DFT results

formula & space group & case & method & remark & result \\
\hline
4H-CSi & P63mc, hexagonal & H_{i}–V_{C} complex, energetically preferred configuration in each charge state & DD-r²SCAN & not checked against measurements & algebraically smallest eigenvalue of Pij, the elastic dipole tensor, in the +1 charge state with EF at the valence-band edge (positive if the crystal expands) -6.9 eV; intermediate principal value of the elastic dipole tensor (positive = expansive) for charge state +1, Fermi level at the VBM -0.4 eV; largest elastic dipole eigenvalue at charge +1, Fermi energy at the valence-band maximum (positive if the lattice expands) 13.1 eV \\
GaN & - & F_{N}–As_{N} complex, energetically preferred configuration in each charge state & HSE06 & not checked against measurements & algebraically smallest eigenvalue of Pij, the elastic dipole tensor, in the +2 charge state with EF at the valence-band edge (positive if the crystal expands) 23.5 eV; intermediate principal value of the elastic dipole tensor (positive = expansive) for charge state +2, Fermi level at the VBM 30.9 eV; largest elastic dipole eigenvalue at charge +2, Fermi energy at the valence-band maximum (positive if the lattice expands) 33.6 eV \\
anatase O2Ti & - & H_{i}–V_{Ti} complex, energetically preferred configuration in each charge state & HSE06 & not checked against measurements & algebraically smallest eigenvalue of Pij, the elastic dipole tensor, in the -3 charge state with EF at the valence-band edge (positive if the crystal expands) -0.1 eV; intermediate principal value of the elastic dipole tensor (positive = expansive) for charge state -3, Fermi level at the VBM 12.2 eV; largest elastic dipole eigenvalue at charge -3, Fermi energy at the valence-band maximum (positive if the lattice expands) 13.9 eV \\
HfSiO4 & I41/amd & interstitial B, in the lowest form on its migration path & HSE06 & not checked against measurements & algebraically smallest eigenvalue of Pij, the elastic dipole tensor, in the +3 charge state with EF at the valence-band edge (positive if the crystal expands) 3.0 eV; intermediate principal value of the elastic dipole tensor (positive = expansive) for charge state +3, Fermi level at the VBM 8.2 eV; largest elastic dipole eigenvalue at charge +3, Fermi energy at the valence-band maximum (positive if the lattice expands) 13.7 eV \\